DFT results

Task: estimate the LAK on r²SCAN geometries result for an O atom (bonded to 4 In at 2.16 to 2.23 Å) in amorphous In-Ga-Zn-O (In:Ga:Zn = 3:1:2) (quenched, defect-free, sample ID 6) (remark: such values missed their lab check; a learned potential made the glass).
Answer: oxygen-17 quadrupolar coupling C_Q 2.68 MHz

Task: estimate the HSE06 on r²SCAN geometries result for an O atom (bonded to 2 In and 1 Ga at 1.83 to 2.13 Å) in a-InGaO (In:Ga = 2:1) (quenched, defect-free, sample ID 1) (remark: such values missed their lab check; a learned potential made the glass).
Answer: oxygen-17 quadrupolar coupling C_Q 5.48 MHz

Task: estimate the LAK on r²SCAN geometries result for an O atom (bonded to 3 In and 1 Zn at 1.87 to 2.44 Å) in amorphous In-Ga-Zn-O (In:Ga:Zn = 4:1:1) (quenched, defect-free, sample ID 1) (remark: such values missed their lab check; a learned potential made the glass).
Answer: oxygen-17 quadrupolar coupling C_Q 2.42 MHz

Task: estimate the r²SCAN with semicore states result for an O atom (bonded to 3 In at 2.08 to 2.16 Å) in amorphous In-Ga-Zn-O (In:Ga:Zn = 10:1:1) (quenched, defect-free, sample ID 2) (remark: such values missed their lab check; a learned potential made the glass).
Answer: oxygen-17 quadrupolar coupling C_Q 5.14 MHz

Q: What does HSE06 on r²SCAN geometries give for an O atom (bonded to 1 In, 2 Ga and 1 Zn; to 2 Ga and 1 Zn without the defect; 2.99 Å from the defect) at an O vacancy (charge 0; the missing O was bonded to 2 In and 1 Zn; nearest metals In at 1.6 Å, In at 1.7 Å, Zn at 2.2 Å, Ga at 3.2 Å and Zn at 3.3 Å) in low-density amorphous InGaZnO₄ (5.24 g/cm³) (remark: such values missed their lab check; a learned potential made the glass)?
A: The oxygen-17 quadrupolar coupling C_Q is 3.30 MHz.

Task: estimate the HSE06 on r²SCAN geometries result for an O atom (bonded to 1 Ga and 2 Zn; 2.64 Å from the defect) at interstitial H (charge -1; as H on metal; nearest metals Ga at 1.6 Å, Zn at 1.9 Å, Zn at 2.6 Å, Ga at 2.7 Å and Ga at 3.1 Å) in amorphous In-Ga-Zn-O (In:Ga:Zn = 1:3:6) (remark: such values missed their lab check; a learned potential made the glass; usually not the lowest form at this charge).
Answer: oxygen-17 quadrupolar coupling C_Q 4.35 MHz

Task: estimate the LAK on r²SCAN geometries result for an O atom (bonded to 1 In and 2 Ga at 1.86 to 2.13 Å) in amorphous In-Ga-Zn-O (In:Ga:Zn = 2:1:1) (quenched, defect-free, sample ID 5) (remark: such values missed their lab check; a learned potential made the glass).
Answer: oxygen-17 quadrupolar coupling C_Q 4.59 MHz

Q: What does HSE06 on r²SCAN geometries give for an O atom (bonded to 3 In and 1 Ga; 3.64 Å from the defect) at an O vacancy (charge 0; the missing O was bonded to 2 In and 2 Ga; nearest metals In at 1.9 Å, Ga at 2.2 Å, In at 2.3 Å, Ga at 2.4 Å and In at 2.9 Å) in amorphous In-Ga-Zn-O (In:Ga:Zn = 3:2:1) (remark: such values missed their lab check; a learned potential made the glass; the sign means little, as η is near 1)?
A: The oxygen-17 quadrupolar coupling C_Q is 3.28 MHz.

Task: estimate the r²SCAN with semicore states result for an O atom (bonded to 2 In and 1 Ga at 1.92 to 2.12 Å) in amorphous In-Ga-Zn-O (In:Ga:Zn = 2:2:1) (quenched, defect-free, sample ID 4) (remark: such values missed their lab check; a learned potential made the glass).
Answer: oxygen-17 quadrupolar coupling C_Q 3.51 MHz

Q: What does HSE06 on r²SCAN geometries give for an O atom (bonded to 3 In and 1 Ga; 3.00 Å from the defect) at interstitial H (charge -1; as a hydroxyl; nearest metals In at 2.4 Å, In at 2.5 Å, In at 2.9 Å, Ga at 2.9 Å and Ga at 3.3 Å) in amorphous In-Ga-Zn-O (In:Ga:Zn = 3:1:1) (remark: such values missed their lab check; a learned potential made the glass; metals trap two of the electrons, and in HSE06 such forms are almost never as stable as charge +1)?
A: The oxygen-17 quadrupolar coupling C_Q is -2.26 MHz.

Task: estimate the LAK on r²SCAN geometries result for an O atom (bonded to 2 Ga; 3.53 Å from the defect) at interstitial H (charge -1; as H on metal; nearest metals Ga at 1.6 Å, Ga at 2.5 Å, Zn at 2.8 Å, Zn at 2.9 Å and Zn at 3.4 Å) in amorphous In-Ga-Zn oxide (In:Ga:Zn = 1:3:2) (remark: such values missed their lab check; a learned potential made the glass; usually not the lowest form at this charge; includes a lasting rearrangement of the glass; the sign means little, as η is near 1).
Answer: oxygen-17 quadrupolar coupling C_Q -4.92 MHz

Q: What does r²SCAN give for an O atom (bonded to 3 In; 1.51 Å from the defect) at interstitial H (charge -1; as a hydroxyl; nearest metals Zn at 2.4 Å, In at 2.6 Å, In at 2.7 Å, In at 2.7 Å and In at 2.8 Å) in amorphous In-Ga-Zn oxide (In:Ga:Zn = 5:1:3) (remark: such values missed their lab check; a learned potential made the glass; it may ionize in a larger cell; metals trap two of the electrons, and in HSE06 such forms are almost never as stable as charge +1)?
A: The oxygen-17 quadrupolar coupling C_Q is 3.69 MHz and the ηQ is 0.35.

Q: What does LAK on r²SCAN geometries give for an O atom (bonded to 1 In and 2 Ga at 1.85 to 2.08 Å) in amorphous In-Ga-Zn-O (In:Ga:Zn = 4:2:3) (quenched, defect-free, sample ID 1) (remark: such values missed their lab check; a learned potential made the glass)?
A: The oxygen-17 quadrupolar coupling C_Q is 5.28 MHz.

Task: estimate the HSE06 on r²SCAN geometries result for an O atom (bonded to 2 Ga and 1 Zn; 3.46 Å from the defect) at interstitial H (charge -1; as a hydroxyl; nearest metals Ga at 2.4 Å, Ga at 2.5 Å, Zn at 2.5 Å, Ga at 2.7 Å and Ga at 2.9 Å) in amorphous Ga-Zn oxide (Ga:Zn = 1:1) (remark: such values missed their lab check; a learned potential made the glass; metals trap two of the electrons, and in HSE06 such forms are almost never as stable as charge +1; includes a lasting rearrangement of the glass).
Answer: oxygen-17 quadrupolar coupling C_Q 4.35 MHz

Q: What does LAK on r²SCAN geometries give for an O atom (bonded to 1 In and 2 Zn at 1.89 to 2.08 Å) in amorphous In-Ga-Zn-O (In:Ga:Zn = 2:1:2) (quenched, defect-free, sample ID 1) (remark: such values missed their lab check; a learned potential made the glass)?
A: The oxygen-17 quadrupolar coupling C_Q is 4.12 MHz.

Q: What does LAK on r²SCAN geometries give for an O atom (bonded to 1 In and 2 Zn at 1.87 to 2.00 Å) in amorphous In-Zn oxide (In:Zn = 1:1) (defect-free, quenched sample 1) (remark: such values missed their lab check; a learned potential made the glass)?
A: The oxygen-17 quadrupolar coupling C_Q is 3.91 MHz.

Task: estimate the HSE06 on r²SCAN geometries result for an O atom (neighbours Ga at 1.86 Å (which has 4 O), Zn at 2.11 Å (4 O), Zn at 2.13 Å (4 O), In at 2.19 Å (5 O); 2.4 Å from the defect) at an O vacancy holding one H (charge +1; as H on metal; the missing O was bonded to 2 In, 1 Ga and 1 Zn; nearest metals In at 2.1 Å, In at 2.3 Å, Ga at 2.3 Å, Zn at 3.0 Å and Zn at 3.4 Å) in amorphous In-Ga-Zn-O (In:Ga:Zn = 2:1:3) (remark: such values missed their lab check; a learned potential made the glass).
Answer: oxygen-17 quadrupolar coupling C_Q -2.06 MHz and ηQ 0.47

Task: estimate the HSE06 on r²SCAN geometries result for an O atom (bonded to 2 Ga and 1 Zn at 1.81 to 1.95 Å) in amorphous In-Ga-Zn-O (In:Ga:Zn = 2:3:1) (quenched, defect-free, sample ID 2) (remark: such values missed their lab check; a learned potential made the glass).
Answer: oxygen-17 quadrupolar coupling C_Q 4.36 MHz

Task: estimate the LAK on r²SCAN geometries result for an O atom (bonded to 1 In, 2 Ga and 1 Zn; 2.87 Å from the defect) at interstitial H (charge -1; as a hydroxyl; nearest metals Ga at 2.5 Å, In at 2.7 Å, Ga at 2.8 Å, In at 3.0 Å and Zn at 3.1 Å) in amorphous In-Ga-Zn-O (In:Ga:Zn = 1:1:2) (remark: such values missed their lab check; a learned potential made the glass; the structure isn't a minimum in HSE06; metals trap two of the electrons, and in HSE06 such forms are almost never as stable as charge +1; includes a lasting rearrangement of the glass).
Answer: oxygen-17 quadrupolar coupling C_Q 2.43 MHz

Task: estimate the LAK on r²SCAN geometries result for an O atom (bonded to 1 In and 3 Zn at 1.87 to 2.31 Å) in amorphous In-Zn oxide (In:Zn = 2:1) (defect-free, quenched sample 1) (remark: such values missed their lab check; a learned potential made the glass).
Answer: oxygen-17 quadrupolar coupling C_Q 2.39 MHz

Task: estimate the r²SCAN result for an O atom (bonded to 2 Ga and 1 Zn at 1.85 to 1.90 Å) in amorphous In-Ga-Zn-O (In:Ga:Zn = 1:2:1) (quenched, defect-free, sample ID 4) (remark: such values missed their lab check; a learned potential made the glass).
Answer: oxygen-17 quadrupolar coupling C_Q 5.57 MHz and ηQ 0.42

Q: What does LAK on r²SCAN geometries give for an O atom (bonded to 1 In, 1 Ga and 1 Zn at 1.79 to 2.07 Å) in amorphous In-Ga-Zn-O (In:Ga:Zn = 5:1:6) (quenched, defect-free, sample ID 3) (remark: such values missed their lab check; a learned potential made the glass)?
A: The oxygen-17 quadrupolar coupling C_Q is 5.45 MHz.

Q: What does r²SCAN give for an O atom (bonded to 4 In; 3.40 Å from the defect) at interstitial H (charge +1; as a hydroxyl; nearest metals In at 2.6 Å, In at 2.6 Å, In at 2.8 Å, In at 2.8 Å and In at 3.5 Å) in amorphous In2O3 (remark: such values missed their lab check; a learned potential made the glass)?
A: The oxygen-17 quadrupolar coupling C_Q is -2.29 MHz and the ηQ is 0.36.

Q: What does LAK on r²SCAN geometries give for an O atom (bonded to 4 Ga; 3.31 Å from the defect) at an O vacancy holding one H (charge +1; as H on metal; the missing O was bonded to 3 Ga; nearest metals Ga at 1.8 Å, Ga at 1.9 Å, Ga at 2.4 Å, Ga at 3.3 Å and Ga at 3.6 Å) in amorphous-phase Ga₂O₃ (remark: such values missed their lab check; a learned potential made the glass; the sign means little, as η is near 1)?
A: The oxygen-17 quadrupolar coupling C_Q is 2.53 MHz.